DFT results

Formula & Symmetry & System & Theory & Defect formation energy [eV] \\
\hline
ordered Sb2S1.5Te1.5 & - & neutral V_S (3-fold site) in a sheet, supercell size: 20 atoms, reference: pure elements & GGA-PBE & 1.01 \\
HfO2 & P42/nmc & neutral Hf interstitial, under -3% of biaxial strain in the (001) plane, 24-atom cell, O-rich & SevenNet-0 (machine-learned potential) & 16.54 \\